Computed values

Crystal	Symmetry	Case	Method	Result	observed
BN	F-43m	+1.2% shear strain between [110] and [001]	HSE06	energy at which optical absorption first reaches 10 per micrometre 10.57 eV; reflectance (589 nm) 11.53 %; refractive index at 589 nm 2.028; extinction coefficient k at 589 nm 0.000; refractive index at 193 nm 2.192; extinction coefficient k at 193 nm 0.000	unstrained BN (cubic, F-43m): refractive index 2.12
AuRhO2	R-3m, No. 166	+5.4% [1-100]/[0001] shear strain	PBEsol	energy at which optical absorption first reaches 10 per micrometre 1.213 eV; reflectance (589 nm) 39.32 %; refractive index at 589 nm 3.074; extinction coefficient k at 589 nm 1.915; refractive index at 193 nm 1.850	-
Zn6STe5	P3m1, No. 156	-	M06-2X	energy at which optical absorption first reaches 10 per micrometre 5.596 eV; reflectance (589 nm) 15.68 %; refractive index at 589 nm 2.311; extinction coefficient k at 589 nm 0.000; refractive index at 193 nm 3.598; extinction coefficient k at 193 nm 0.604	-
SeOCl2	P21/m, No. 11	-	HLE17	energy at which optical absorption first reaches 10 per micrometre 3.582 eV; reflectance (589 nm) 12.57 %; refractive index at 589 nm 2.098; extinction coefficient k at 589 nm 0.000; refractive index at 193 nm 1.534; extinction coefficient k at 193 nm 0.287	-
Cs2MgMnAg2S4	C222, No. 21	-	PBEsol	energy at which optical absorption first reaches 10 per micrometre 2.759 eV; reflectance (589 nm) 21.78 %; refractive index at 589 nm 2.744; extinction coefficient k at 589 nm 0.116; refractive index at 193 nm 1.695; extinction coefficient k at 193 nm 1.450	-
B5AlN4P2	R3, No. 146	-	mTASK	energy at which optical absorption first reaches 10 per micrometre 4.370 eV; reflectance (589 nm) 18.49 %; refractive index at 589 nm 2.509; extinction coefficient k at 589 nm 0.000; refractive index at 193 nm 3.244; extinction coefficient k at 193 nm 1.266	-
ordered In0.5Ga0.25Al0.25N	Amm2, No. 38	ε_[100] = +1%, uniaxial	AK13	energy at which optical absorption first reaches 10 per micrometre 2.980 eV; reflectance (589 nm) 18.37 %; refractive index at 589 nm 2.472; extinction coefficient k at 589 nm 0.243; refractive index at 193 nm 2.352; extinction coefficient k at 193 nm 1.094	-
Tl3TeO3F3	R3	-	HSE06	energy at which optical absorption first reaches 10 per micrometre 4.386 eV; reflectance (589 nm) 9.270 %; refractive index at 589 nm 1.875; extinction coefficient k at 589 nm 0.000; refractive index at 193 nm 2.071; extinction coefficient k at 193 nm 0.735	-